First-principles data

HSE06 gives H_i at the Pt(001)/GaAs(001) interface (incorporated dose: 1.56x10^14 at/cm2) (remark: an idealized interface; the same calculation in r2SCAN failed its lab check on Si and Ge) an E$_{seg}$ (relative to bulk GaAs) of -2.05 eV, an interface segregation energy E$_{seg}$ with respect to bulk Pt of -0.56 eV and an E(solute in Pt) − E(solute in GaAs) of -1.49 eV.
r2SCAN predicts that Co3Sc on amorphous ZrO2 (remark: a learned potential made the glass) has a vacuum work function of the electrode cleaved from the insulator of 3.377 eV and a W$_{sep}$ (unrelaxed) of 3.475 J/m2.
r2SCAN+rVV10 predicts that tetragonal CuInS$_{2}$(110)/cubic CeO$_{2}$(110) has an interfacial work of separation of 1.31 J/m2, a d$_{min}$ (film–substrate) of 1.95 Å and an interface dipole potential of 1.78 eV.
a dielectric-dependent hybrid+SOC gives the YScO$_{3}$–AgTaO$_{3}$ heterointerface on a (001) LaAl$_{0.25}$Ga$_{0.75}$O$_{3}$ substrate a VBO (first layer relative to the second layer) of -0.749 eV, a calculated band gap E$_{g}$ of the first layer of 6.892 eV and a calculated band gap E$_{g}$ of the second layer of 3.232 eV.